DFT results

When KTa₃S₆ (P6̄2m, hexagonal) is calculated with DFT (PBEsol), the bulk modulus is 43 GPa.

We ran DFT (r2SCAN) on LiMgGe (F4̄3m, cubic) and found that its bulk modulus is 41 GPa.

When Cr3Si-type Ti₃Hg is calculated with DFT (r2SCAN), the bulk modulus is 122 GPa.

We ran DFT (r2SCAN) on La₂Zr₂O₅Se₂ (I4/mmm, tetragonal) and found that its bulk modulus is 112 GPa.